crystal  space group  method  formation energy [eV/atom]
Mn2ZrS6  P-3m1  r2SCAN+rVV10  -1.09
ScTiSb  P4/nmm  r2SCAN  -0.81
Al2GeTe  I-42d  HSE06+D3  -0.20
Sb8Se9S3  P-1  HSE06+D3  -0.28
Sr8Pt7SnTe8O48  P312  r2SCANh  -1.61
RbSn3  P63/mmc  r2SCAN+rVV10  -0.16
InAl7N8  Cm  r2SCAN+rVV10  -1.44
Li3PaS4  P2/c  r2SCAN  -1.70